* AlN(10-10) surface with one terminal Al-F bond per top-layer Al and one terminal N-H bond per top-layer N, etch step *AlF + *N + HF(g) + HF(g) → *AlF-F + *N-H + HF(g) (HF splitting its H-F bond over AlF and N, with a second HF as the proton's relay), computational cell spanning 0.93 nm² in the surface plane: r2SCAN+rVV10 (remark: not checked against measurements; a higher saddle may lie on the way; the saddle covers only a later part of the step; the saddle covers only part of the step) activation energy Ea of the reverse reaction from an intermediate 1.01 eV
* IrAl(110)/Pca2_1-Hf0.5Zr0.5O2(001)/IrAl(110) heterostructure under short-circuit boundary conditions, 8 cation layers, ordered cation arrangement, CsCl-type IrAl pseudomorphic to the film, single ferroelectric domain, abrupt junctions, P relative to centrosymmetric cubic fluorite: PBEsol on r2SCAN+rVV10 geometries (remark: the same calculation in r2SCAN+rVV10 missed its lab check; includes any change in the interface's bonding) change in electron barrier height on polarisation reversal (pointing away from the electrode minus towards it) 0.00 eV
* O-site N dopant in amorphous InGaZnO (In/Ga/Zn = 10/1/1), charge state 0, N–Zn bond length 1.99 Å, N–In bond lengths 2.14 and 2.16 Å: DFT (r2SCAN) (remark: a learned potential made the glass) q_Bader of that N -1.09 e
* dissociation of adsorbed CH3CH2CH3 into CH3CHCH3* and H* on Si-terminated C54 TiSi2(111): r2SCAN+rVV10//rev-vdW-DF2 (remark: not checked against measurements) reaction energy with each species adsorbed separately 0.06 eV
* gaseous SnMe(OH)3⁻, doublet, anion of: trihydroxo(methyl)tin: ωB97X-D3(BJ) ZPVE 2.013 eV
* m-hafnium dioxide, boron interstitial defect (B_i), total spin moment of 1 μB in the +2 charge state and 0 μB in the +1 charge state, with a metastable structure in the +1 charge state: HISS (remark: one charge is never the lowest (negative U); this method missed its lab check) (+/2+) defect level above the top of the valence band 4.35 eV, (+/2+) defect level below the bottom of the conduction band 2.22 eV
* one Cu atom on free-standing graphene with a divacancy whose 4 rim atoms are replaced by N: RPBE on r2SCAN+rVV10 geometries (remark: the same calculation in r2SCAN+rVV10 missed its lab check) binding strength at the deepest site, measured from the isolated atom (positive if bound) 4.37 eV, most favorable site energy, adatom on the perfect sheet as reference -4.47 eV
* the reaction Mo(N(CH3)2)4* → Mo(CH3NCH2)(N(CH3)2)3* + H* on Mo(110) precovered with 14.3 Si per nm², 1.75 nm² cell: harmonic transition-state theory on optB88-vdW//rev-vdW-DF2 (remark: the same calculation in rev-vdW-DF2 missed its lab check on clean surfaces' barriers) log₁₀ of the surface reaction probability per collision from the gas phase at 300 °C 0.0
* gaseous WO2F2⁺, doublet, cation of: difluorodioxotungsten: ωB97X-D3(BJ) O–W–O valence angle 98 deg
* ZnEt2 adsorbed on GaN(0001), with OH on three in four of the top Ga atoms and H2O on the rest, molecular adsorption, coverage 0.95 nm⁻²: RPBE-D3//r2SCAN+rVV10 (remark: not checked against measurements; the slab has an unscreened polarization field; the surface is metastable, as it has a lower form) binding energy to the surface (negative if bound) -0.39 eV
* oxidation of the Si–Si bond in the silicon cluster model SiF3-SiH3 by HO2⁻ in aqueous solution, extra explicit H2O: 3, etchant: 1 mol/L, reaction type: multistep oxidation: DLPNO-CCSD(T)/CBS//B3LYP-D4 plus ωB97M-V/SMD solvation (remark: this method missed its lab check) activation free energy at 25 °C (largest rise from the reactants or any earlier minimum) 77.2 kJ/mol, per-bond log10 TST rate (rate in s⁻¹) for 1 M etchant at T = 25 °C -0.7
* reaction Rh(CH2CHCHCH)(Cp)* → Rh(Cp)* + CH2CHCHCH* on Rh(111): harmonic transition-state theory on r2SCAN+rVV10//rev-vdW-DF2 (remark: the same calculation in rev-vdW-DF2 missed its lab check on barriers; the slab's lower magnetic state isn't used) log₁₀ of the forward rate constant kf (s⁻¹) at 200 °C 11.4, log₁₀ of the forward rate constant kf (s⁻¹) at 300 °C 11.7, log₁₀ of the forward rate constant kf (s⁻¹) at 400 °C 11.9, log₁₀(k_−1/s⁻¹), reverse step, per site with θ = 1 for each reacting adsorbate, T = 300 °C 11.0